When PrPd2Al3 (P6/mmm, no. 191) is calculated with r²SCAN, the formation energy is -0.88 eV/atom.
When ZrMnCoNi (F-43m, no. 216) is calculated with r²SCAN, the formation energy is -0.31 eV/atom.
When ZrZnAl2 (I4/mmm, no. 139) is calculated with r²SCAN, the formation energy is -0.42 eV/atom.
When SrPd2Cd2 (P4/nmm, no. 129) is calculated with r²SCAN, the formation energy is -0.50 eV/atom.
When CaSn3As4 (R-3m, no. 166) is calculated with r²SCAN+rVV10, the formation energy is -0.39 eV/atom.
When Li4CdP2 (Pmm2) is calculated with r²SCAN+rVV10, the formation energy is -0.66 eV/atom.
When SrCa2Bi2 (P-3m1, no. 164) is calculated with PBEsol, the formation energy is -0.91 eV/atom.
We ran r²SCAN+rVV10 on LaAgSb2 (Imm2, no. 44) and found that its formation energy is -0.85 eV/atom.
We ran r²SCAN+rVV10 on Mg4ReN5 (I4/m) and found that its formation energy is -0.77 eV/atom.
We ran PBEsol on ThCo2H6 (P6/mmm, no. 191) and found that its formation energy is -0.43 eV/atom.
When Bi2CdHfO6 (R3, no. 146) is calculated with HSE06, the formation energy is -1.79 eV/atom.
When Sr3MgP (Pm-3m, no. 221) is calculated with r²SCAN, the formation energy is -0.58 eV/atom.
When Zr2Nb5Zn (R-3m) is calculated with r²SCAN, the formation energy is 0.02 eV/atom.
When ScNiSn (Pnma, no. 62) is calculated with r²SCAN, the formation energy is -0.65 eV/atom.
When K2BaMgAs2 (Pmc21, no. 26) is calculated with r²SCAN, the formation energy is -0.89 eV/atom.
When Ca3MgPt2 (P21/m, no. 11) is calculated with r²SCAN+rVV10, the formation energy is -0.79 eV/atom.
We ran r²SCAN on CsPt3TlPb3 (R-3m, no. 166) and found that its formation energy is -0.22 eV/atom.
We ran r²SCAN on RbErO2 (R-3m, no. 166) and found that its formation energy is -3.01 eV/atom.
When CaSiP2 (I-42d, no. 122) is calculated with r²SCAN+rVV10, the formation energy is -0.80 eV/atom.
When BaMn2Sb2 (P-3m1, no. 164) is calculated with r²SCAN+rVV10, the formation energy is -0.68 eV/atom.
When KGeClF2 (P21/m, no. 11) is calculated with r²SCAN+rVV10, the formation energy is -2.28 eV/atom.
When Pb2SeBr2 (Pnma, no. 62) is calculated with r²SCAN+rVV10, the formation energy is -0.86 eV/atom.
When Rb2HfAs2 (Ibam, no. 72) is calculated with r²SCAN+rVV10, the formation energy is -0.82 eV/atom.
We ran r²SCAN on SrCaBeN2 (P4/mmm, no. 123) and found that its formation energy is -1.03 eV/atom.
When Sc2AlO3(BO3) (C2/m, no. 12) is calculated with PBEsol, the formation energy is -3.19 eV/atom.
We ran r²SCAN+rVV10 on NaGaCl4 (I-4) and found that its formation energy is -1.65 eV/atom.
We ran r²SCAN on CaY2Co2 (R-3m, no. 166) and found that its formation energy is -0.10 eV/atom.
We ran rev-vdW-DF2 on NaSnN (P63mc) and found that its formation energy is -0.18 eV/atom.
We ran r²SCAN+rVV10 on Ca2TaON2 (P-3m1, no. 164) and found that its formation energy is -2.07 eV/atom.
When La2NiZnI (P-6m2) is calculated with r²SCAN+rVV10, the formation energy is -0.79 eV/atom.
We ran r²SCAN on La2CeO5 (Imm2, no. 44) (treated as non-magnetic) and found that its formation energy is -3.67 eV/atom.
When Ra2SrCl6 (P-3m1, no. 164) is calculated with r²SCAN+rVV10, the formation energy is -2.93 eV/atom.